DFT results

| Formula | Symmetry | Case | Functional | Remark | Result |
|---|---|---|---|---|---|
| InGaZnO4 | P2/m | Al on Ga's site next to a vacancy of Ga, with its cations ordered, net spin 1 μB at charge 0 and 0 μB at charge -1 | r²SCAN | the spin is unsure; one charge is never the lowest (negative U) | ΔQ (0/-1) 4.78 amu^½ Å; largest atomic displacement between the 0 and -1 charge states 0.40 angstrom |
| O-vacancy defect near the HfO2(100) (orthorhombic)/Al2O3 (amorphous) interface | - | 5.9 Å into the orthorhombic HfO2 from interface 1, at a site bonded to 3 Hf | HSE06 | one site in one model; the defect moves or rebonds away from this site; this method missed its lab check; includes rebonding | ΔQ (+2/0) 16.0 amu^½ Å |
| C | Fd-3m | W on C's site, net spin 2 μB at charge 0 and 1 μB at charge -1 | r²SCAN | - | ΔQ (0/-1) 0.19 amu^½ Å; largest atomic displacement between the 0 and -1 charge states 0.01 angstrom |
| interstitial O near the a-HfO2/a-In2O3 interface | - | 1.0 Å into the amorphous In2O3 from interface 1, bonded to 1 Hf + 2 In at charge +2, bonded to 2 Hf + 2 In at charge -2 | HSE06 | one site in one model; the glass itself may hold the carrier; the defect moves or rebonds away from this site; not converged with the cell's size; this method missed its lab check; includes rebonding | ΔQ (+2/0) 12.7 amu^½ Å |
| c-BN | - | nitrogen self-interstitial, net spin 1 μB at charge 0 and 0 μB at charge -1 | r²SCAN | - | ΔQ (0/-1) 0.63 amu^½ Å; largest atomic displacement between the 0 and -1 charge states 0.06 angstrom |
| gallium vacancy near the interface of Al2O3 with the As-terminated (001) surface of In0.5Ga0.5As | - | 8.4 Å into the In0.5Ga0.5As from interface 2, the lower As-terminated (001) face of In0.5Ga0.5As against Al2O3, at a site bonded to 4 As | HSE06 | one site in one model; one charge is only metastable; the defect moves or rebonds away from this site; not converged with the cell's size; this method missed its lab check; includes rebonding | ΔQ (+1/-3) 24.0 amu^½ Å |
| extra oxygen atom in an interstitial position near the (001) Si/SiO2 boundary (atomistic model 3) | - | 2.4 Å into the amorphous SiO2 from interface 1, bonded to 2 Si at charge 0, bonded to 2 Si at charge -2 | HSE06 | one site in one model; the defect moves or rebonds away from this site; its depth differs with its charge; this method missed its lab check; includes rebonding | ΔQ (-1/-2) 6.6 amu^½ Å |
| zinc blende GaAs | - | pair made of a gallium vacancy defect and a silicon substitutional on arsenic, net spin 0 μB at charge -2 and 1 μB at charge -3 | HISS | the pair isn't bound at some charges | ΔQ (-2/-3) 2.31 amu^½ Å; largest atomic displacement between the -2 and -3 charge states 0.25 angstrom |
| rutile SnO2 | P42/mnm | Sc on Sn's site, net spin 2 μB at charge +1 and 1 μB at charge 0 | HSE06 | - | ΔQ (+1/0) 3.12 amu^½ Å; largest atomic displacement between the +1 and 0 charge states 0.17 angstrom |
| monoclinic HfO2 | - | pair made of nitrogen at an interstitial site and a titanium substitutional on hafnium, net spin 1 μB at charge -2 and 0 μB at charge -3, in a metastable form at charge -2 | DD-r²SCAN | one charge is never the lowest (negative U); the same atoms are lower as another defect | ΔQ (-2/-3) 5.62 amu^½ Å; largest atomic displacement between the -2 and -3 charge states 0.38 angstrom |
| alpha-Al2O3 | R-3c | N on O's site, net spin 1 μB at charge +2 and 0 μB at charge +1 | HSE06 | the spin is unsure | ΔQ (+2/+1) 1.73 amu^½ Å; largest atomic displacement between the +2 and +1 charge states 0.27 angstrom |
| interstitial F near the interface of amorphous HfO2 on amorphous InGaZn4O7 | - | 0.4 Å into the amorphous InGaZn4O7 from interface 2, bonded to 2 Hf at charge +1, bonded to 1 Hf at charge -1 | HSE06 | one site in one model; one charge is only metastable; the glass itself may hold the carrier; includes a wider rearrangement of the stack; involves a charge at which the stack's own anions bond to each other; the defect moves or rebonds away from this site; not converged with the cell's size; this method missed its lab check; includes rebonding | ΔQ (+1/0) 18.2 amu^½ Å |
| anatase TiO2 | I41/amd, no. 141 | nickel substitutional on titanium, net spin 0 μB at charge 0 and 1 μB at charge -1 | HSE06 | the same atoms are lower as another defect | ΔQ (0/-1) 1.36 amu^½ Å; largest atomic displacement between the 0 and -1 charge states 0.10 angstrom |
| wurtzite GaN | - | pair made of a boron substitutional on gallium and an arsenic substitutional on nitrogen, net spin 0 μB at charge +2 and 1 μB at charge +1 | DD-r²SCAN | - | ΔQ (+2/+1) 4.85 amu^½ Å; largest atomic displacement between the +2 and +1 charge states 0.61 angstrom |
| tetragonal SrTiO3 | I4/mcm | Rh on Ti's site, net spin 2 μB at charge +1 and 1 μB at charge 0 | HSE06 | depends on the cell's size; may include a distortion of the host itself | ΔQ (+1/0) 1.76 amu^½ Å; largest atomic displacement between the +1 and 0 charge states 0.10 angstrom |
| HfZrO4 | Pc | F on O's site, on the O site with 1 Hf + 2 Zr neighbours at a mean 2.11 Å, net spin 0 μB at charge +1 and 1 μB at charge 0, in a metastable form at charge +1 | HISS | - | ΔQ (+1/0) 1.63 amu^½ Å; largest atomic displacement between the +1 and 0 charge states 0.15 angstrom |